O vacancy filled by one H in amorphous In-Ga-Zn oxide, In:Ga:Zn atomic ratio 1:1:4, H attached to both Ga (1.61 Å) and Zn (1.80 Å), 2.78 Å from the closest O, charge state q = -1 by r2SCAN (remark: a learned potential made the glass; this method's wavenumbers just missed their lab check) → maximum harmonic vibrational wavenumber of H 1725 1/cm, q_Bader(H) -0.47 e
monoclinic BaTl4 (C2/m), r2SCAN-relaxed structure, b < c < a by PBEsol + Boltzmann transport with a constant relaxation time (remark: the same calculation in r2SCAN missed its lab check on Hall coefficients for a constant mean free path) → ordinary RH at 295 K (low-field limit, directional average, negative if electron-like) 0.628 ×10⁻¹⁰ m³/C
Cl in place of one Mo atom 1.2 Å below the Si-terminated hexagonal MoSi2(10-11) surface, Cl relaxes off the site by rev-vdW-DF2 (remark: metastable, as the impurity lies lower away from the site) → perpendicular height of chlorine measured from the outermost atoms of the clean surface 1.03 Å, Cl offset from the lattice site 2.39 Å, Cl–Si nearest-neighbour distance 2.19 Å, Bader charge of the chlorine atom -0.70 e, largest atomic displacement in the host lattice 0.86 Å
Si atom inserted into amorphous Ta75Si25, relaxed from the largest voids, site-averaged by r2SCAN (remark: not checked against measurements; a learned potential made the glass) → solution energy relative to bulk Si 0.04 eV